Calculated properties

Re_5/θ-TaN(0001):NH (1 ML, on the next N sites) (most stable structure located, not reacted with the substrate) was studied in r2SCAN+rVV10 (remark: this method missed its lab check; rests on an intact structure that is metastable against reacting with the surface; the program warned about an electronic state; the slab's magnetism may be an artefact; an idealized termination), where its E<sub>b</sub>/n relative to isolated adatoms (positive = attractive) equals 1.34 eV, its detachment energy of one atom to an isolated adatom equals 2.08 eV, its energy per atom relative to the bulk metal equals 3.36 eV, its per-atom atomisation energy of the adsorbed cluster into gas-phase atoms, leaving the clean slab equals 4.60 eV and its E_3 + E_2 − E<sub>N</sub> (adsorbed clusters, N the total number of atoms) equals 1.47 eV.
Within PBEsol on r2SCAN+rVV10 geometries, the Pt(111)/w-AlN(0001)/Pt(111) capacitor in short circuit (8 cation planes thick, fcc Pt strained to fit the film, single domain, with 1/3 O added for each outermost cation at its top interface, at the bottom electrode) (remark: the same calculation in r2SCAN+rVV10 missed its lab check; an electrode reconstructed; an interface reacted; includes any change in the interface's bonding) is found to have a change in electron Schottky barrier height on polarization reversal (P away from minus toward the electrode) of -0.01 eV.
A complex of an O vacancy and a Zr-for-Si substitution in alpha-quartz SiO<sub>2</sub> (N↑ − N↓ equivalent to 0 μB at q = +2 and 1 μB at q = +1, higher-lying local minimum at q = +2) was studied in r²SCAN (remark: one charge is never the lowest (negative U); such values missed their lab check), where its Franck–Condon shift d<sub>FC</sub> in charge state +2, from the geometry of charge state +1 equals 3.35 eV and its Franck–Condon shift d<sub>FC</sub> in charge state +1, from the geometry of charge state +2 equals 1.56 eV.
S on P's site next to a vacancy of Ga in zinc-blende GaP (F-43m) (charge -1, spin 1/2, about Cs symmetry, nucleus: Ga with 4 P at 2.34 to 2.38 Å, 2.34 Å from the atom with the most spin, mean of 2 alike) was studied in r2SCAN on HSE06 geometries, where its Voronoi spin population of the atom equals 0.003 electrons.
Within PBEsol on r2SCAN geometries, the recoil ejection of AlF from the surface of bare α-Al<sub>2</sub>O<sub>3</sub>(0001) treated so that O is replaced by 2 F (0.7 per nm²) (collective outward-normal kick to AlF, 2 Al-O and 1 Al-F surface bonds, Al 1.63 Å below the highest atom, 1.37 nm² cell, 0 K) (remark: not checked against measurements) is found to have an energy to remove a neutral AlF fragment to infinity without any relaxation of 10.63 eV.
Within RPBE on rescaled r2SCAN geometries, He<sub>i</sub> migration in MoN (Pnma) (remark: not checked against measurements) is found to have an E<sub>m</sub> along [010] (no ZPE) of 0.91 eV and a ZPE-corrected migration barrier in the [010] direction (ZPE from r2SCAN) of 0.88 eV.
Ta(NtBu)(NEt2)3 adsorbed on hydroxylated wurtzite ZnO(0001), with 5.6 bridging OH per nm² (coverage 0.69 per nm², intact) was studied in r2SCAN+rVV10 (remark: partly dissociated, with a bond stretched by over 18%; the slab has an unscreened polarization field; a bond of the surface opens), where its closest bonding distance of adsorbate Ta to surface O equals 2.19 Å, its closest bonding distance of adsorbate N to surface Zn equals 2.08 Å, its largest Δd(Ta-N) on adsorption equals 0.366 Å, its largest Δd(C-N) on adsorption equals 0.023 Å and its largest Δd(C-H) on adsorption equals 0.018 Å.
Within GGA-PBEsol, polar orthorhombic (Pca21) Hf<sub>0.5</sub>Zr<sub>0.5</sub>O<sub>2</sub> with Se on 3.12% of the anion sites (zero stress, single Hf<sub>16</sub>Zr<sub>16</sub>O<sub>62</sub>Se<sub>2</sub> SQS, lowest-energy unconstrained switching path found, 32 f.u. reversed) (remark: not checked against measurements; the path passes a structure below both polar states) is found to have a polarization reversal barrier of 22.4 meV per formula unit.
the Si-terminated ZrSi<sub>2</sub>(021) surface with one Si atom at 0.4 Å depth replaced by Ga (unit-cell axes c < a < b) was studied in RPBE on rescaled rev-vdW-DF2 geometries (remark: the same calculation in rev-vdW-DF2 missed its lab check on pure metals), where its reaction energy of Ga-for-Si substitution by GaH<sub>3</sub> gas, with 3/2 H<sub>2</sub>(g) and solid Si as by-products equals -1.08 eV and its energy of the impurity at this site relative to the same kind of site 5.3 Å deep (negative means more stable here) equals -0.18 eV.
gaseous ZrO (name: zirconium monoxide) was studied in binary-encounter-Bethe (BEB) theory on G0W0 levels//ωB97X-D3(BJ) (remark: not checked against measurements; a ground state's spin is unsure; spin-contaminated), where its maximum total electron ionization cross section σ<sub>max</sub> equals 7.66 Å² and its electron ionization (EI) cross-section peak energy equals 61 eV.
Within RPBE on rescaled rev-vdW-DF2 geometries, Ga_Si defect 4.5 Å beneath the Mo/Si-terminated tetragonal MoSi<sub>2</sub>(110) surface (remark: the same calculation in rev-vdW-DF2 missed its lab check on pure metals) is found to have a reaction energy of Ga-for-Si substitution by GaH<sub>3</sub> gas, with 3/2 H<sub>2</sub>(g) and solid Si as by-products of -0.48 eV.
a regular Si-N bond near the interface of nitrided SiO2 on the polar faces of 4H-SiC (0.3 Å into the amorphous SiO2 from interface 1, the Si face, (0001), of 4H-SiC against nitrided SiO2, total charge 0, reaction: Si-N + HF → Si-F + H-N) was studied in HISS (remark: one path at one site in one model; an end point may not be fully relaxed; more than one step, with one saddle converged; the path dips below its start; not checked against measurements), where its E<sub>a</sub> (forward) equals 1.40 eV.
Within r2SCAN+rVV10, the etch step (*Si)2(*SiI)SiI + H2O(g) → (*Si)2(*SiI)Si(OH) + HI(g) (H2O replacing I) on Si(100)-(2×1), with one I on each dimer atom (1.18 nm² cell) (remark: includes the strain of a crowded layer; its k-points omit Γ, so the gap may be too wide) is found to have an E<sub>HOMO</sub> (slab, before reaction, vs. vacuum) of -5.53 eV, a lowest unoccupied level of the slab relative to the vacuum level before reaction of -4.13 eV and a slab HOMO energy vs. vacuum after reaction, with any gas-phase product removed of -5.47 eV.
The etch step (*Ge)(*Si)Ge(OH)2 + H2O(g) → (*Ge)Ge(OH)3 + *SiH (H2O breaking the Ge-Si back bond; once the site has reacted with 1 H2O) on Si0.5Ge0.5(100)-(2×1), with one H on each dimer atom (at the Ge that starts bonded to O at 1.79, O at 1.80, Si at 2.40 and Ge at 2.44 Å, whose 2.40 Å bond breaks, 1.22 nm² cell) was studied in r2SCAN+rVV10 (remark: one random arrangement of the alloy), where its change in outward dipole moment per cell from the initial surface to the transition state equals 0.10 e Å, its net charge on the reacting Si atom at the transition state from Hirshfeld population analysis equals -0.12 e, its net charge on the reacting Ge atom at the transition state from Hirshfeld population analysis equals 0.42 e, its net charge on the reacting O atom at the transition state from Hirshfeld population analysis equals -0.16 e, its net charge on the reacting H atom at the transition state from Hirshfeld population analysis equals 0.10 e and its change Δp in the outward component of the cell's electric dipole moment from the starting surface to the final state with products adsorbed equals -0.08 e Å.
A vanadium-for-Zr substitution in zircon-type ZrSiO<sub>4</sub> was studied in r2SCAN with HSE06 band edges (remark: such peaks were too low in GaN; this method missed its lab check on levels), where its emission maximum assuming radiative electron capture by a center of charge 0 equals 2.33 eV.
One N2 molecule in amorphous Y2O3 (at one cell's lowest site, centred 1.73 Å from the nearest atom of the undisturbed glass, closest contact N to O 2.33 Å) was studied in rev-vdW-DF2 on r2SCAN+rVV10 geometries (remark: not checked against measurements; a learned potential made the glass; bonds of the glass change), where its energy of solution from the gas phase (negative if energetically favourable) equals 0.84 eV.
Within RPBE//rev-vdW-DF2, the dissociation of adsorbed SiHCl<sub>3</sub> into adsorbed SiCl<sub>3</sub> and adsorbed H on the Si-terminated (011) surface of PtSi (b < a < c setting) precovered with 6.3 Cl per nm² (simulation cell of 1.58 nm² in the surface plane) (remark: the surface itself rearranges) is found to have an energy of the activated complex relative to the reactant in the gas phase of 2.62 eV.
Within r²SCAN, Pd on Mg's site in MgO (Fm-3m) (net spin 2 μB at charge 0 and 1 μB at charge -1) (remark: such values missed their lab check) is found to have a Franck–Condon shift d<sub>FC</sub> in charge state 0, from the geometry of charge state -1 of 1.28 eV, a Huang–Rhys factor in charge state 0, starting from the geometry of charge state -1 of 20, an accepting-mode phonon energy ħΩ for charge state 0, along the 0/-1 configuration coordinate of 58 meV, a Franck–Condon shift d<sub>FC</sub> in charge state -1, from the geometry of charge state 0 of 1.31 eV, a Huang–Rhys factor in charge state -1, starting from the geometry of charge state 0 of 20 and an accepting-mode phonon energy ħΩ for charge state -1, along the 0/-1 configuration coordinate of 58 meV.
Within RPBE//r2SCAN+rVV10, the etch step (*N)3SiF + H(g) → (*N)2SiHF + *N• (H• breaking the Si-N back bond, from the Si side) on a-Si<sub>3</sub>N<sub>4</sub> (4.3 F nm⁻², 4.3 NH nm⁻²) (one Si whose initial neighbour distances are F 1.58, N 1.73, N 1.77, N 1.80 Å, with the 1.80 Å bond the one that breaks, in a 1.16 nm² cell) (remark: not checked against measurements; one patch of a glass that a learned potential made; one site of one small amorphous model; the surface is metastable, as it has a lower form) is found to have an initial-state adsorption energy E<sub>ad</sub> (negative for binding) of -0.01 eV.
Within HSE, an O atom (bonded to 2 Ga at 1.77 to 1.82 Å with an angle of 144°; 1.1 Å into the β-Ga2O3 from the interface) in a stack of amorphous SiO2 on β-Ga2O3(001) (remark: one small model of the interface) is found to have a q<sub>IAO</sub>(O) in the ground state of -0.78 e.
Within rev-vdW-DF2, an ordered monolayer of the thiol C10H5F17S (R-SH → RS* + ½ H2, R = 1H,1H,2H,2H-perfluorodecyl) on clean Ni(111) single-crystal surface (3.21 molecules/nm², 1 per cell) is found to have a number of gauche defects in the chains of 0 per cell, an average number of molecule–surface bonds of 3 per molecule and an avg. bond length, adsorbate S to substrate Ni of 2.31 Å.
A complex of Sn at a substitutional site and O at a substitutional site in diamond (C) (charge -1, spin 1/2, about C1 symmetry, nucleus: Sn with 1 O at 1.84 Å and 7 C at 1.92 to 2.56 Å, part of the defect, 2.52 Å from the atom with the most spin) was studied in r2SCAN on HSE06 geometries (remark: the isotropic part lacks core polarization), where its isotropic ¹¹⁹Sn hyperfine coupling constant A<sub>iso</sub> equals 217 MHz and its axial component b of the tin-119 hyperfine tensor (A∥ = A<sub>iso</sub> + 2b) equals -5.46 MHz.
Within LAK on r2SCAN geometries, a Ga atom (bonded to 4 O at 1.81 to 1.85 Å) in amorphous Ga-Zn oxide (Ga:Zn = 2:1) (defect-free, quenched sample 5) (remark: such values missed their lab check; a learned potential made the glass) is found to have a gallium-71 quadrupolar coupling C_Q of 6.2 MHz.
gaseous ZnCl(hmds) (name: (bis(trimethylsilyl)amido)chlorozinc) was studied in binary-encounter-Bethe (BEB) theory on G0W0 levels//ωB97X-D3(BJ) (remark: this method missed its lab check), where its maximum total electron ionization cross section σ<sub>max</sub> equals 33.7 Å².
An ordered monolayer of the amine C6H7N (R-NH2 → RNH2*, R = phenyl) on clean Re(0001) single-crystal surface (3.81 molecules/nm², 2 per cell) was studied in r2SCAN+rVV10 on rev-vdW-DF2 geometries (remark: not checked against measurements; not every molecule is bonded to the surface; a ring has leant over, and binds through its carbons), where its energy change per molecule on reaction of the gas with the uncoated surface (negative if energy is released) equals -1.60 eV.
Within LAK on r2SCAN geometries, an O atom (neighbours Ga at 1.90 Å (which has 4 O), Zn at 1.97 Å (4 O), Zn at 1.98 Å (4 O), Zn at 2.06 Å (3 O); 2.71 Å from the defect) at an O vacancy holding one H (charge +1; as H on metal; the missing O was bonded to 4 Zn; nearest metals Zn at 2.0 Å, Zn at 2.0 Å, Zn at 2.9 Å, Zn at 2.9 Å and Zn at 3.3 Å) in amorphous In-Ga-Zn-O (In:Ga:Zn = 1:3:6) (remark: such values missed their lab check; a learned potential made the glass) is found to have a ¹⁷O C_Q of -2.64 MHz and an asymmetry parameter of the nuclear quadrupole interaction of 0.71.
The band of the W-Cl stretch of Cl bonded to Ru and W (mixed with the Ru-Cl stretch of Cl bonded to Ru and W; one mode per cell) at the reacting site after the step WCl5 → WCl4* + Cl* on uncovered (0001) face of ruthenium (lateral cell size 1.0 nm²) was studied in r2SCAN+rVV10 (remark: other bonds also changed, which the equation doesn't show; the product may have lower forms), where its mean length of the bonds involved in the stretch equals 2.371 Å and its Cartesian interatomic force constant along the bond equals 8.0 eV/Å².
Within ωB97M-V/SMD//B3LYP-D4, the reaction of F⁻ in water that breaks the Si-O bond of SiH(CH<sub>3</sub>)<sub>2</sub>-OSiH<sub>3</sub> (cluster model of a silylated oxide or low-k film) (associative pathway, 3 additional explicit waters, etchant concentration 1 mol/L) (remark: this method missed its lab check) is found to have a gas-phase ΔE<sub>el</sub> part of the activation Gibbs energy at 25 °C of -58.2 kJ/mol, a continuum solvation component of the Gibbs free energy barrier at 25 °C of 59.2 kJ/mol, a zero-point energy contribution to the Gibbs free energy of activation at 25 °C of 9.8 kJ/mol, a thermal enthalpy contribution to the Gibbs free energy of activation at 25 °C of -3.7 kJ/mol and an activation entropy term −TΔS‡ at 25 °C of 62.7 kJ/mol.
Within binary-encounter-Bethe (BEB) theory on G0W0 levels//ωB97X-D3(BJ), gaseous BMe3(OH2) (name: aquatrimethylboron) (remark: this method missed its lab check) is found to have a maximum total electron ionization cross section σ<sub>max</sub> of 14.8 Å².
an unsupported 6-cation-layer Hf<sub>0.5</sub>Zr<sub>0.5</sub>O<sub>2</sub> (101) slab cleaved from the tetragonal P42/nmc phase (Miller indices for a 3.6 × 3.6 × 5.2 Å cell, alternating Hf and Zr planes, unpassivated, 2 Y_Hf + 1 V_O per 45 Å² cell, dopants in the surface cation layer) was studied in r2SCAN+rVV10 (remark: not checked against measurements; the doped film is only metastable), where its mean bond-vector displacement upon doping in cation plane 1 from the face nearest the dopants equals 0.40 Å, its mean bond-vector displacement upon doping in cation plane 2 from the face nearest the dopants equals 0.42 Å, its mean bond-vector displacement upon doping in cation plane 3 from the face nearest the dopants equals 0.10 Å, its mean bond-vector displacement upon doping in cation plane 4 from the face nearest the dopants equals 0.03 Å, its mean bond-vector displacement upon doping in cation plane 5 from the face nearest the dopants equals 0.01 Å and its mean bond-vector displacement upon doping in cation plane 6 from the face nearest the dopants equals 0.01 Å.
Within harmonic transition-state theory on rev-vdW-DF2, SiH<sub>2</sub>Cl<sub>2</sub>* dissociation to SiH<sub>2</sub>Cl* + Cl* on the (111) face of Si-terminated NiSi<sub>2</sub> carrying 7.8 CO per nm² (simulation cell of 1.15 nm² in the surface plane) (remark: this method missed its lab check on clean surfaces' barriers; the layer has a lower arrangement that the search missed; counts from the reactant's rearranged layer; the top may be too high, as its layer is in a higher form than the reactant's; the layer is metastable) is found to have a log10 of the unblocked reaction probability per gas-surface encounter at 300 °C (no blocking by the layer) of -6.9.
Within LAK on r2SCAN+rVV10 geometries, γ-InSe (R3m) with Br on 2% of the Se sites (3.4×10²⁰ cm⁻³) (bulk layered crystal, periodic array of neutral dopants, site beside 3 In (in its layer's upper half, along z), at the undoped r2SCAN+rVV10 lattice, site symmetry 3m, no spin-orbit coupling) (remark: not checked against measurements) is found to have a calculated undoped band-gap energy E<sub>g0</sub> of 1.152 eV.